DFT results

formula & symmetry & method & result & experimental value \\
\hline
CuInS2 & P3m1 & DFT-r2SCAN & quadrupole coupling size (In) 224 MHz; highest NQR line (In) 37.3 MHz & - \\
CsICl2 & R-3m & r2SCAN+rVV10 & shear modulus 8.7 GPa; Young's modulus 22.0 GPa; Poisson ratio 0.27; density 4.01 g/cm³; hydrostatic bulk modulus 15.7 GPa; universal anisotropy index 0.83 & density 3.86 g/cm³ \\
K$_3$La$_2$O$_6$Y & C2/m & r2SCAN shifted to the HSE06 gap & refractive index at long wavelengths 1.82; electronic permittivity 3.33; refractive index at 589 nm 1.85; birefringence at long wavelengths 0.085; birefringence at 589 nm 0.092; Abbe number 38 & - \\
Au$_2$Ba$_4$N & P2$_1$/m & DFT-r2SCAN & states at the Fermi level per eV per atom of its element (Ba 5d) 0.58; states at the Fermi level per eV per atom of its element (Au 5d) 0.019; states at the Fermi level per eV per atom of its element (N 2p) 0.20 & - \\